Calculations on the aqueous [Mg(HSO<sub>4</sub>)(H<sub>2</sub>O)<sub>5</sub>]⁺ ion (octahedral, singlet, ligand bound by 1 sulfuryl O, protonated at sulfuryl O; ligand, in any protonation state: sulfate) with ωB97M-V/SMD//B3LYP-D4 with no outer waters yield a Wiberg bond order from Mg to the ligand's sulfuryl O of 0.10, a lowest Wiberg bond order from Mg to water of 0.08 and a highest Wiberg bond order from Mg to water of 0.10.